antipolar Pbca phase of ZrO2 with 6.25% cation-site Sc and 3.12% anion-site H substitution, stress-free, one quasi-random Zr30Sc2O62H2 cell | r2SCAN+rVV10 | volume per cation site 33.56 Å³
non-polar orthorhombic (Pbcn) HfO2 with N on 1.56% of the anion sites and H on 1.56% of the anion sites, stress-free, Hf32O62NH cell | r2SCAN+rVV10 | volume per cation site 36.44 Å³
HfO2 (Pbcn, SG 60) with holmium at 6.25% of cation sites, charge neutrality being kept by oxygen vacancies at 1.56% of oxygen sites, stress-free, one quasi-random Hf30Ho2O63 cell | r2SCAN+rVV10 | volume per cation site 36.39 Å³
zinc blende ZnS with Cd on 8.33% of the cation sites, stress-free, one quasi-random Zn44Cd4S48 cell | r2SCAN+rVV10 | volume per cation site 39.53 Å³
polar orthorhombic (Pca21) ZrO2 with Mg on 6.25% of the cation sites and Ta on 12.5% of the cation sites, stress-free, one quasi-random Zr26Ta4Mg2O64 cell, lowest unconstrained path found for polarization reversal in 32 formula units | r2SCAN+rVV10 | volume per cation site (at the transition state) 33.36 Å³ | computed band gap (at the transition state) 4.07 eV
polar orthorhombic Hf0.5Zr0.5O2 (space group 29) with cation-site Ho at 6.25% and compensating O vacancies on 1.56% of the O sublattice, stress-free, one quasi-random Hf15Zr15Ho2O63 cell, uniform polarization reversal with the polar and spacer layers swapping roles | r2SCAN+rVV10 (remark: 4f levels left out) | volume per cation site (at the transition state) 33.84 Å³ | computed band gap (at the transition state) 4.09 eV
polar orthorhombic (Pca21) Hf0.5Zr0.5O2, (011) film at 0% biaxial strain, one quasi-random Hf16Zr16O64 cell, uniform polarization reversal with the polar and spacer layers swapping roles | r2SCAN+rVV10 | volume per cation site (at the transition state) 33.66 Å³ | computed band gap (at the transition state) 4.91 eV
ZrO2:(Y,V) in the polar Pca2₁ phase, on 6.25% and 6.25% of cation sites respectively, stress-free, one quasi-random Zr28Y2V2O64 cell, uniform polarization reversal through the tetragonal structure | r2SCAN+rVV10 | volume per cation site (at the transition state) 34.31 Å³ | computed band gap (at the transition state) 2.42 eV